Computed values

r²SCAN gives the (-111) surface of NdCuW2O8 (space group P-1) (ending in O over O, from the bulk band edges) (remark: 4f levels left out) an EA of 4.4 eV.